Within transition-state theory on optB88-vdW//r²SCAN+rVV10, the reaction Co(CO)3(NO) → Co(CO)2(NO)* + CO at a full inhibitor layer of (dimethylamino)trimethylsilane (bound by SiMe3(NMe2) + H* → SiC3H9* + C2H7N; 0.7 per nm²) on amorphous SiO2 with a methylated surface, used as a model of SiOCH, having 2.8 Si-CH3 and 1.4 OH per square nanometer (1.45 nm² cell, gas at 10 Pa) (remark: not checked against measurements; from a constrained structure, not a true saddle; one patch of a glass that a learned potential made; the slab may have a lower form; with estimated vibrations) is found to have a log10 of the net rate per site in s⁻¹, ignoring competing reactions (150 °C) of -8.0, a log10 of the net rate per site in s⁻¹, ignoring competing reactions (250 °C) of -6.4 and a log10 of the net rate per site in s⁻¹, ignoring competing reactions (350 °C) of -5.3.
The reaction O-H* + Hf(OtBu)4 → O-Hf(OtBu)3* + tBuOH (Hf(OtBu)4 = tetrakis(tert-butoxo)hafnium) on amorphous Si2N2O with 1.7 NH2, 3.4 OH and 3.4 NH per nm² (1.18 nm² cell, gas at 10 Pa) was studied in transition-state theory on ωB97M-V//r²SCAN+rVV10 (remark: r2SCAN+rVV10 missed its lab check on sticking probabilities; a lower, reacted state exists; crowded by its periodic images; its edge-sharing tetrahedra may be unusually reactive; one patch of a glass that a learned potential made; the slab has a lower form), where its Arrhenius activation energy of the reaction from the adsorbed state (250 °C) equals 0.33 eV, its log10 of the rate constant of the reaction from the adsorbed state in s⁻¹ (250 °C) equals 9.4, its log10 of the reverse rate constant in s⁻¹ (250 °C) equals 10.4 and its log10 of the reaction probability per collision (250 °C) equals -0.2.
Within transition-state theory on r²SCAN+rVV10, the reaction HfCl4 → HfCl3* + Cl* at a full inhibitor layer of aniline (bound by aniline → C6H6N* + ½ H2; 4.0 per nm²) on Ru(0001) with a (2×2) overlayer of 0.25 ML O in hcp hollow sites (1.76 nm² cell, gas at 10 Pa) (remark: not checked against measurements; an inhibitor lifts off the surface, over an unknown barrier; from a constrained structure, not a true saddle; includes a rearrangement of the surface; the inhibitors move aside, over an unknown barrier; the top may be a constrained point on the way into the layer; with estimated vibrations) is found to have a Arrhenius activation energy of the reaction from the adsorbed state (250 °C) of 0.81 eV, a log10 of the prefactor of the reaction from the adsorbed state in s⁻¹ (250 °C) of 12.7, a log10 of the rate constant of the reaction from the adsorbed state in s⁻¹ (250 °C) of 4.9 and a log10 of the forward rate per site in s⁻¹, ignoring the reverse reaction (250 °C) of -4.4.
The reaction [C2H3O2]* + Ru(cymene)(chd) → [C2H3O2]Ru(cymene)* + chd (Ru(cymene)(chd) = (1,3-cyclohexadiene)(p-cymene)ruthenium) at a full inhibitor layer of acetic acid (bound by AcOH → C2H3O2* + ½ H2; 5.6 per nm²), less one molecule per cell, on bare TiN(100) surface (1.78 nm² cell) was studied in optB88-vdW//r²SCAN+rVV10 (remark: not checked against measurements; a spectator ligand has slipped on or left its metal), where its reaction energy (from the separated reactants to the separated products) equals 2.20 eV.
Within rev-vdW-DF2//r²SCAN+rVV10, MoO2Cl2 adsorbed on a full inhibitor layer of butylphosphonic acid (bound by BuPO3H2 → PC4H10O3* + ½ H2; 4.8 per nm²), less one molecule per cell, on clean Pt(111) (1.67 nm² cell) (remark: not checked against measurements; includes a rearrangement of the surface; the reference layer relaxed to a lower form) is found to have a molecular adsorption energy (negative if bound) of -1.45 eV.
Trichloro(cyclopentadienyl)hafnium adsorbed on a full inhibitor layer of acetic acid (bound by AcOH + OH* → C2H3O2* + H2O; 6.7 per nm²) on amorphous HfO2 with 6.7 OH per nm² (1.19 nm² cell, gas at 10 Pa) was studied in transition-state theory on ωB97M-V//r²SCAN+rVV10 (remark: not checked against measurements; one patch of a glass that a learned potential made; with estimated vibrations), where its log10 of the equilibrium fractional coverage by the intact molecule, ignoring reactions (250 °C) equals -4.3.
Within rev-vdW-DF2//r²SCAN+rVV10, the reaction Mo(PhEt)2 → C16H19Mo* + H* (by C-H scission; Mo(PhEt)2 = bis(ethylbenzene)molybdenum) at a full inhibitor layer of butanethiol (bound by BuSH → C4H9S* + ½ H2; 6.1 per nm²), less one molecule per cell, on bare W(110) (1.48 nm² cell) (remark: not checked against measurements; a structure isn't fully relaxed; an unconfirmed saddle; the reference layer relaxed to a lower form) is found to have a transition-state energy (relative to the separated reactants) of 1.38 eV and a shift of the transition-state energy by the inhibitor (inhibited less uninhibited surface, each at its best site) of 4.63 eV.
Within ωB97M-V//r²SCAN+rVV10, the reaction Ru(dmpd)* + H2 → RuH* + Hdmpd on hydroxylated monoclinic ZrO2(-111), with 4.5 bridging OH per nm², carrying the product of O-H* + Ru(dmpd)2 → O-Ru(dmpd)* + Hdmpd (1.33 nm² cell) (remark: not checked against measurements; a structure isn't fully relaxed; the precursor's own reaction is doubtful) is found to have a reaction energy (from the separated reactants to the separated products) of 3.29 eV and a desorption energy of the gaseous product of 3.15 eV.
The reaction Si-H* + HfCp(NMe2)3 → Si-NMe2* + HfH(C5H5)(NMe2)2 (HfCp(NMe2)3 = (cyclopentadienyl)tris(dimethylamido)hafnium) on β-Si3N4(0001) with 6.0 Si-H and 6.0 NH per nm² (1.50 nm² cell, gas at 10 Pa) was studied in transition-state theory on r²SCAN+rVV10 (remark: this method missed its lab check on sticking probabilities; with estimated vibrations), where its log10 of the net rate per site in s⁻¹, ignoring competing reactions (150 °C) equals -17.4, its log10 of the net rate per site in s⁻¹, ignoring competing reactions (250 °C) equals -15.2, its log10 of the net rate per site in s⁻¹, ignoring competing reactions (350 °C) equals -13.7 and its log10 of the net rate per site in s⁻¹, ignoring competing reactions (450 °C) equals -12.6.
(cyclopentadienyl)tris(dimethylamido)hafnium adsorbed on H-covered Si0.5Ge0.5(100)-(2×1) in which both atoms of every dimer carry one H each (1.22 nm² cell, gas at 10 Pa) was studied in transition-state theory on r²SCAN+rVV10 (remark: not checked against measurements; one random arrangement of the alloy), where its log10 of the equilibrium fractional coverage by the intact molecule, ignoring reactions (250 °C) equals -9.4.
Within rev-vdW-DF2//r²SCAN+rVV10, the reaction Ge-H* + MoO2Cl2 → Ge-Cl* + MoHO2Cl on Ge(100)-(2×1):H with one H per dimer atom (1.28 nm² cell) (remark: r2SCAN+rVV10 missed its lab check on barriers) is found to have an activation barrier (from the adsorbed state) of 0.76 eV and a transition-state energy (relative to the separated reactants) of 0.38 eV.
The reaction RuO4 → RuO4* (between the inhibitors) at a full inhibitor layer of thiophene (bound by thiophene → C4H3S* + ½ H2; 4.7 per nm²) on clean Cu(111) (1.48 nm² cell, gas at 10 Pa) was studied in transition-state theory on rev-vdW-DF2//r²SCAN+rVV10 (remark: not checked against measurements; from a constrained structure, not a true saddle; the adsorbed precursor is ionized, so this holds only at about one per cell; the inhibitors move aside, over an unknown barrier; the top may be a constrained point on the way into the layer; with estimated vibrations), where its Arrhenius activation energy of the reaction from the adsorbed state (250 °C) equals 0.55 eV and its log10 of the rate constant of the reaction from the adsorbed state in s⁻¹ (250 °C) equals 6.5.
The reaction RuCp2 → C10H9Ru* + H* (by C-H scission; RuCp2 = bis(cyclopentadienyl)ruthenium) on clean Ir(111) (1.02 nm² cell, gas at 10 Pa) was studied in transition-state theory on r²SCAN+rVV10 (remark: this method missed its lab check on sticking probabilities; a higher saddle may lie on the way; assumes that the H is carried off; crowded by its periodic images; the adsorbed molecule has a nearly broken bond), where its log10 of the net rate per site in s⁻¹, ignoring competing reactions (150 °C) equals -0.9, its log10 of the net rate per site in s⁻¹, ignoring competing reactions (250 °C) equals 1.8, its log10 of the net rate per site in s⁻¹, ignoring competing reactions (350 °C) equals 3.5 and its log10 of the net rate per site in s⁻¹, ignoring competing reactions (450 °C) equals 4.1.
Within transition-state theory on HSE06-D3(BJ)//r²SCAN+rVV10, the reaction Ru(tmm)(CO)3 → Ru(tmm)(CO)2* + CO (Ru(tmm)(CO)3 = tricarbonyl(trimethylenemethane)ruthenium) at a full inhibitor layer of aniline (bound by aniline + OH* → C6H6N* + H2O; 2.7 per nm²), less one molecule per cell, on amorphous MoO3 with 4.1 × 10¹⁴ OH/cm² (model of Mo native oxide) (1.46 nm² cell, gas at 10 Pa) (remark: not checked against measurements; a structure isn't fully relaxed; from a constrained structure, not a true saddle; one patch of a glass that a learned potential made; with estimated vibrations) is found to have a log10 of the reverse rate constant in s⁻¹ (250 °C) of 4.0.
Within transition-state theory on ωB97M-V//r²SCAN+rVV10, the reaction HfCl4 → HfCl3* + Cl* on amorphous Al2O3 with 7.2 F per nm² (1.11 nm² cell, gas at 10 Pa) (remark: r2SCAN+rVV10 missed its lab check on sticking probabilities; an unconfirmed saddle; includes a rearrangement of the surface; one patch of a glass that a learned potential made; the slab has a lower form; with estimated vibrations) is found to have a Arrhenius activation energy of the reaction from the adsorbed state (250 °C) of 0.23 eV and a log10 of the rate constant of the reaction from the adsorbed state in s⁻¹ (250 °C) of 11.2.
Within HSE06-D3(BJ)//r²SCAN+rVV10, the reaction N-H* + MoOCl4 → N-MoOCl3* + HCl on (NH2 + H)/Si(100)-(2×1) (1 NH2 and 1 H per dimer, all NH2 on the same side of the row) (1.18 nm² cell) (remark: not checked against measurements) is found to have a reaction energy (from the separated reactants to the separated products) of -0.54 eV.
Within r²SCAN+rVV10, H2 adsorbed on amorphous WO3 with 4.1 OH per nm² (a model of tungsten's native oxide), carrying the product of O-H* + MoCp2H2 → O-MoH2(C5H5)* + CpH (1.46 nm² cell) (remark: one patch of a glass that a learned potential made) is found to have a change in the cell's dipole moment on adsorption (positive if its positive end points outward) of 0.01 e Å, a zero-point correction to the adsorption energy of 0.07 eV and a harmonic entropy of adsorption (250 °C, 1 bar) of -85 J/(mol K).
Within transition-state theory on r²SCAN+rVV10, bis(ethylcyclopentadienyl)ruthenium adsorbed on a full inhibitor layer of 3-hexyne (bound by hexyne + H* → C6H11*; 2.8 per nm²) on wurtzite CoO(0001) with 5.7 bridging OH per nm² (a model of cobalt's native oxide) (1.40 nm² cell) (remark: not checked against measurements; with estimated vibrations) is found to have a Arrhenius activation energy of molecular desorption (250 °C) of 0.55 eV, a log10 of the prefactor of molecular desorption in s⁻¹ (250 °C) of 18.2, a log10 of the rate constant of molecular desorption in s⁻¹ (150 °C) of 11.7 and a log10 of the rate constant of molecular desorption in s⁻¹ (250 °C) of 12.9.